DFT results

Calculations on the 119Sn Mössbauer spectrum of Mg4PtSn [C2/c] with r2SCAN yield a Sn IS vs. CaSnO3 or SnO2 of 2.13 mm/s, a quadrupolar splitting for Sn of -0.84 mm/s, a Sn-site V_zz of 8.88 ×10²¹ V/m² and a Sn quadrupolar asymmetry parameter η_Q of 0.96.